| Crystal | Symmetry | Method | Result |
|---|---|---|---|
| ScMgRhCu | F-43m | r2SCAN | unscreened Drude plasma frequency ħω_p 5.74 eV; lowest-energy plasmon 12.72 eV; plasmonic quality factor −ε<sub>1</sub>/ε<sub>2</sub> at 633 nm 0.71; fraction of incident sunlight absorbed by an opaque specimen 34 %; visible transmittance T<sub>vis</sub> at a film thickness of 10 nm 44 %; average imaginary part of the interband relative permittivity (800–2500 nm) 33 |
| InB<sub>4</sub>O<sub>7</sub> | Pmn2<sub>1</sub>, No. 31 | HSE06 | computed VBM–CBM gap 1.7 eV |
| Sc<sub>2</sub>PdSi<sub>2</sub> | C2/m, No. 12 | r2SCAN | log-log slope of magnetic moment versus volume 0.73; bulk modulus −V(∂P/∂V) 122 GPa |
| Cu<sub>3</sub>(PO<sub>4</sub>)<sub>2</sub> | P2<sub>1</sub>/c, No. 14 | r2SCAN | distance between the nearest phosphorus and oxygen atoms 1.51 Å; distance between the nearest copper and oxygen atoms 1.89 Å |
| Ba<sub>2</sub>Ga | I4/mmm, No. 139 | r²SCAN+rVV10 | imaginary part of the interband dielectric function at 0.5 eV 31; imaginary part of the interband dielectric function at 0.75 eV 25; imaginary part of the interband dielectric function at 1 eV 22; imaginary part of the interband dielectric function at 1.25 eV 19; imaginary part of the interband dielectric function at 1.5 eV 14; imaginary part of the interband dielectric function at 2 eV 11 |
| Ba8Bi4O17 | P1 | r2SCAN | electron occupation of the 5p subshell per barium atom 5.9; band center ε_5p − E<sub>VBM</sub> of occupied Ba states -11.53 eV; electron occupation of the 6s subshell per bismuth atom 1.2; band center ε_6s − E<sub>VBM</sub> of occupied Bi states -9.07 eV; electron occupation of the 6p subshell per bismuth atom 1.2; band center ε_6p − E<sub>VBM</sub> of occupied Bi states -4.12 eV |
| Ag<sub>2</sub>VO<sub>2</sub>(PO<sub>4</sub>) | C2/m, No. 12 | GW (G₀W₀@r²SCAN) | computed min. direct gap 3.71 eV; Z factor at the valence band edge 0.74; quasiparticle residue at the bottom of the conduction band 0.70; computed E<sub>g</sub>^SOC 3.62 eV; computed smallest direct gap including spin–orbit coupling (SOC) 3.67 eV |
| C<sub>8</sub>H<sub>5</sub>NO<sub>3</sub> | P2<sub>1</sub>/c, No. 14 | r²SCAN+rVV10 | electron mass 2° off the c-axis 3.6 m₀; electron effective mass along b 4.4 m₀; effective mass of conduction electrons along a direction inclined 2° to the reciprocal lattice vector a* 16 m₀ |
| LaSbS<sub>2</sub>Br<sub>2</sub> | P2<sub>1</sub>/c, No. 14 | r²SCAN+rVV10 | electron band mass 3.00 m₀ |
| ordered CoSb<sub>0.5</sub>P<sub>0.5</sub> | Pmmn, No. 59 | r2SCAN | DOS(E<sub>F</sub>) (with SOC) 0.56 per eV per atom |
| La<sub>6</sub>SiAs<sub>2</sub>S<sub>3</sub> | C2/m, No. 12 | r²SCAN+rVV10 | single-crystal elastic constant C46 -10.0 GPa |
| K<sub>2</sub>PO<sub>4</sub> | P2<sub>1</sub>/c, No. 14 | r2SCAN | electron band mass 26.00 m₀ |
| Cr<sub>5</sub>Ge<sub>3</sub>C | P6<sub>3</sub>/mcm, No. 193 | r2SCAN | electron occupation of the 2p subshell per carbon atom 3.2; centroid of the occupied C 2p PDOS (E<sub>F</sub> = 0) -4.55 eV |
| PbCdI₄ | C2/m | r²SCAN+rVV10 | average Bader charge of Pb 0.99 e; average Bader charge of Cd 0.91 e; average Bader charge of I -0.47 e |
| Li3MnTaO6 | C2 | r²SCAN+U | magnetic moment 0.3 Bohr magnetons per atom |
| AuNbS<sub>2</sub> | P-6m2, No. 187 | r2SCAN | magnitude of the S quadrupole coupling constant 9.03 MHz; highest zero-field quadrupole resonance frequency of the S nuclei 4.52 MHz |
| Sr<sub>2</sub>Zn<sub>3</sub>Ga<sub>2</sub> | C2/m, No. 12 | r2SCAN | CIE L* 77; CIE a* 6; CIE 1976 b* coordinate 4; CIELAB chroma 7 |
| LaMnTeO<sub>6</sub> | C2/c, No. 15 | r²SCAN+U | single-crystal elastic constant C46 -25.0 GPa |
| CsMnO<sub>4</sub> | Pnma, No. 62 | r²SCAN shifted to the HSE06 gap | real part of the refractive index for E ∥ a at 589 nm 2.10; refractive index for 589 nm light polarised parallel to the b-axis 2.09; real part of the refractive index for E ∥ c at 589 nm 2.09 |
| C<sub>7</sub>H<sub>4</sub>AsF<sub>7</sub>N<sub>4</sub>S<sub>3</sub> | P-1, No. 2 | r²SCAN+rVV10 | electron occupation of the 2p subshell per carbon atom 2.6; band center ε_2p − E<sub>VBM</sub> of occupied C states -4.47 eV; electron occupation of the 1s subshell per hydrogen atom 0.7; band center ε_1s − E<sub>VBM</sub> of occupied H states -5.20 eV; electron occupation of the 4s subshell per arsenic atom 0.6; band center ε_4s − E<sub>VBM</sub> of occupied As states -11.05 eV |
| BaLa<sub>4</sub> | I4/mmm, No. 139 | r2SCAN | maximum ρλ over the transport axes 110 ×10⁻¹⁶ Ω m² |
| FrSrAs | P4/nmm, No. 129 | r²SCAN+rVV10 | m* of holes parallel to the (001) plane 2.1 m₀; hole eff. mass (c direction) 0.49 m₀ |
| RaFeAtO₆ | P312 | r²SCAN+U | distance between the nearest astatine and oxygen atoms 2.00 Å; distance between the nearest iron and oxygen atoms 2.04 Å; distance between the nearest radium and oxygen atoms 2.79 Å |
| Ba<sub>5</sub>Bi<sub>5</sub>Sb<sub>2</sub> | C2/m, No. 12 | r²SCAN+rVV10 | Fermi-level density of states 0.28 per eV per atom |